Within our DFT code (r2SCAN), MgO/MnO/MgO/Mo(100) under 1% compressive strain is found to have a φ of 2.06 eV, an energy of ordering (ΔE_order) of 26.4 meV, a film stress × thickness of 5.76 N/m and a work of separation W_sep of 2.47 J/m².

Within Quantum ESPRESSO (ultrasoft), the Ir (substrate)/Co1/Ni3/Co1/Rh1/Zn1 heterostructure strained by −2.5% is found to have a φ of 4.59 eV.

Within VASP (PBE+U), the palladium (100) surface with successive layers of MgO, NiO and MgO at a compressive strain of 2% is found to have a φ of 3.59 eV, an energy of ordering (ΔE_order) of 73.9 meV and a work of separation W_sep of 0.655 J/m².

Within VASP (PBE+U), Ag(100)|MgO|NiO|MgO at +0.25% strain is found to have a φ of 2.98 eV, an energy of ordering (ΔE_order) of 58.2 meV and a work of separation W_sep of 0.374 J/m².

Within Quantum ESPRESSO (ultrasoft), Co3 sandwiched between the Pt substrate and the Ag1 overlayer is found to have a φ of 4.63 eV.

Within VASP (PBE+U), Ag(100)|ZnO|NiO|ZnO at +0.6% strain is found to have a φ of 3.76 eV, an energy of ordering (ΔE_order) of 51.6 meV and a work of separation W_sep of 0.342 J/m².

Within VASP (PBE+U), Ag(100)|NiO|NiO|NiO at +1.2% strain is found to have a φ of 3.57 eV, an energy of ordering (ΔE_order) of 57.2 meV and a work of separation W_sep of 0.473 J/m².

Au(100)|ZnO|NiO|MgO at +0.6% strain was studied in VASP (PBE+U), where its φ equals 3.70 eV, its energy of ordering (ΔE_order) equals 54.4 meV and its work of separation W_sep equals 0.281 J/m².

Within spin-polarised PBEsol, Pt/Co3/Ag2 at −1.5% strain is found to have a φ of 4.72 eV.

platinum with successive overlayers of Co3, Ru1 and Ag1 (strain −2%) was studied in Quantum ESPRESSO (ultrasoft), where its φ equals 4.80 eV and its work of separation of the capping layer equals 5.96 J/m².

Within spin-polarised PBEsol, osmium with successive overlayers of Co2, Re1 and Ag1 (strain −0.2%) is found to have a φ of 4.82 eV and a work of separation of the capping layer of 6.65 J/m².

Pt/Co3/Zn2 at −2.5% strain was studied in Quantum ESPRESSO (ultrasoft), where its φ equals 4.49 eV.

Within spin-polarised PBEsol, Pt/Co3/Cu1 at −2% strain is found to have a φ of 4.64 eV.

Within VASP (PBE+U), MgO/NiO/ZnO/Ag(100) at −1.2% strain is found to have a φ of 3.32 eV, an energy of ordering (ΔE_order) of 59.4 meV and a work of separation W_sep of 0.314 J/m².

iridium with successive overlayers of Co3, Pt1 and Cu2 (strain +0.4%) was studied in Quantum ESPRESSO (ultrasoft), where its φ equals 4.65 eV and its work of separation of the capping layer equals 4.29 J/m².

Au(100)|MgO|NiO|MgO at −2% strain was studied in PBE+U, where its φ equals 3.69 eV, its energy of ordering (ΔE_order) equals 84.1 meV, its film stress × thickness equals -7.75 N/m and its work of separation W_sep equals 0.324 J/m².

Within VASP (PBE+U), Au(100)|NiO|NiO|NiO at +0.2% strain is found to have a φ of 3.94 eV, an energy of ordering (ΔE_order) of 60.1 meV and a work of separation W_sep of 0.397 J/m².

silver (100) covered by MgO and then MnO at a strain of −0.5% was studied in VASP (PBE+U), where its φ equals 2.86 eV, its energy of ordering (ΔE_order) equals 44.0 meV, its film stress × thickness equals -6.31 N/m and its work of separation W_sep equals 0.398 J/m².

Within Quantum ESPRESSO (ultrasoft), the −2.5%-strained Ir/Co1/Ni3/Co1/Rh1/Zn1/Ag1 multilayer is found to have a φ of 4.88 eV.

Within r2SCAN, for its lowest face, Pr2Co2Si2I in P-4m2 is found to have an electron work function of 4.64 eV.

Mo(100)|CaO|MgO|MnO at −1% strain was studied in PBE+U, where its φ equals 2.61 eV, its energy of ordering (ΔE_order) equals 20.8 meV, its film stress × thickness equals -7.07 N/m and its work of separation W_sep equals 1.51 J/m².

Within spin-polarised PBEsol, ruthenium with successive overlayers of Ni3, Re1 and Ag1 (strain +2.5%) is found to have a φ of 4.86 eV and a work of separation of the capping layer of 6.40 J/m².

Within VASP (PBE+U), Ag(100)|ZnO|MnO is found to have a φ of 3.52 eV, an energy of ordering (ΔE_order) of -9.39 meV, a film stress × thickness of -5.69 N/m and a work of separation W_sep of 0.354 J/m².

Within spin-polarised PBEsol, Rh/Ni1/Co3/Ag1 at +0.5% strain is found to have a φ of 4.68 eV.